Simulation summary

With TASK, we obtain for interstitial hydrogen near the interface between amorphous SiO2 and the underlying amorphous InGaZnO4 (on the a-InGaZnO4 side, 1.9 Å from interface 2, bonds to O: 1 at charge +1, 1 at charge -1) (remark: one site in one model; a metastable level in HSE06; the H stays a proton, with its electrons on the stack's own atoms; the same calculation in HSE06 missed its lab check) a transition level above valence band of amorphous InGaZnO4 (0/-1) of 1.45 eV.